First-principles data

DFT-LDA predicts that the (1 0 0) surface of stishovite (silicon dioxide) (14.7 Å slab) has a conduction band minimum below the vacuum level of 4.31 eV. When SiO2 (amorphous) is measured, the electron affinity is 0.9 eV (298 K).
r2SCAN meta-GGA predicts that MgSnO2 (space group P21/m) (remark: doubtful: it includes the strain energy of another functional's geometry) has a formation energy from the elements of -2.03 eV per atom.
DFT-LDA predicts that the (1 0 0) surface of GeO4Si (space group Pmn2_1) (8.3 Å slab) (remark: doubtful: it includes the strain energy of another functional's geometry) has a γ_surf of 2.63 J m-2.
PET-MAD-S 1.6 (machine-learned potential) predicts that V_Te⁰ in rocksalt lead(II) telluride (32-atom cell, Te-rich growth conditions) has a defect formation enthalpy ΔHf of 2.26 eV.
WC predicts that Al3As2P (space group Cc) (remark: doubtful: it includes the strain energy of another functional's geometry) has a formation energy from the elements of -0.50 eV per atom.
rev-vdW-DF2 gives P_Se (next to 3 Mo) in MoSe4Ta (space group P-6m2) (on 1 of 16 sublattice sites) an a-axis length of 3.381 Å, a unit cell dimension c of 12.76 Å, an average nearest-neighbor distance at the 3-coordinate dopant site of 2.419 Å and a lattice volume change on a per-atom basis of -1.121 %.
HSE03 gives the (010) surface of InAl3N4 (space group Cm) (8.0 Å film) a calculated smallest valence-to-conduction band gap at the same k-point of 2.525 eV.
PET-OMAD-S (machine-learned potential) predicts that AsGa4P3 (space group P-43m) has a G_Hill of 41.78 GPa, an E_Hill of 105.4 GPa, a ΔH_mix relative to GaP (F-43m) and GaAs (F-43m) of 4.981 meV per atom, a ν (Hill average) of 0.261, a HV (empirical estimate) of 6.309 GPa and a longitudinal sound velocity vl (polycrystalline) of 5.375 km s⁻¹.
DFT (PBEsol) predicts that a (11-20)-oriented film of Ga2PSb (~8 Å thick, outermost Sb replaced by As) has an ionization energy of 5.15 eV.
SCAN predicts that V_S⁰ in manganese disulfide (space group Pa-3) (24-atom cell, Mn-rich growth conditions) (remark: doubtful: it includes the strain energy of another functional's geometry) has a defect formation enthalpy ΔHf of 2.72 eV.
DFT (PBE) predicts that Br2ClCsSc (space group P4/mmm) has a DOS near EF (about ±0.4 eV) of 0.610 states/eV per atom, a G_Hill of 16.47 GPa, an E_Hill of 41.53 GPa and a maximum phonon frequency at Γ (simulation cell) of 266.2 cm^-1.
DFT-LDA predicts that Ge3Sn (space group P-3m1) (remark: doubtful: it includes the strain energy of another functional's geometry) has a formation energy from the elements of 0.07 eV per atom.
DFT (PBE) gives V_O⁰ (5-fold site) in orthorhombic lanthanum cuprate (28-atom simulation cell) an average outward movement of the atoms coordinating the defect site of 0.083 Å and a maximum host-atom displacement of 1.169 Å.
DFT (PBE) predicts that the (0 1 0) surface of GeHfO4 (space group P2_1/m) (5.8 Å slab) (remark: doubtful: it includes the strain energy of another functional's geometry) has a γ_surf of 0.28 J m-2.
PBE+D3(BJ) predicts that Mg2S3Se3SnZn3 (space group P31m) has a formation energy from the elements of -0.82 eV per atom.
DFT (PBE) gives V_O⁰ (next to 4 In) in CuIn5O8 (space group F-43m) (28-atom supercell, referenced to the pure elements) a defect formation enthalpy ΔHf of 3.60 eV.